DFT results

At the r2SCAN with half a core hole level, an O atom (neighbours Zn at 1.87 Å (which has 4 O), In at 2.03 Å (4 O), In at 2.08 Å (5 O)) in amorphous InGaZnO4 of low density (5.53 g/cm³) (defect-free, quenched sample 6, 1 eV broadening, energy scale calibrated to ZnO's measured peak) (remark: such values missed their lab check; a learned potential made the glass) shows an O K-edge onset energy (σ = 0.25 Mb) of 531.44 eV, an O K-edge absorption centroid position in the 528–548 eV window of 538.66 eV, a X-ray absorption peak energy Ep (O K edge, 1st of 4 peaks) of 533.4 eV, an energy position of oxygen K-edge XANES peak 2 of 4 of 535.5 eV, an energy position of peak 3 of 4 in the O K-edge absorption spectrum of 537.6 eV and an O K-edge XAS peak position (4th of 4 peaks) of 543.5 eV.
According to r2SCAN with half a core hole, an O atom (neighbours Zn at 2.09 Å (which has 4 O), In at 2.11 Å (5 O), In at 2.16 Å (5 O), In at 2.21 Å (6 O)) in amorphous indium zinc oxide with an atomic In:Zn ratio of 5:1 (pristine structure from quench run 6, 1 eV line broadening, absolute energy scale set by the measured peak of ZnO) (remark: such values missed their lab check; a learned potential made the glass) has an O K-edge onset energy (σ = 0.25 Mb) of 531.67 eV, an O K-edge absorption centroid position in the 528–548 eV window of 538.24 eV, a X-ray absorption peak energy Ep (O K edge, 1st of 2 peaks) of 533.6 eV and an energy position of oxygen K-edge XANES peak 2 of 2 of 537.2 eV.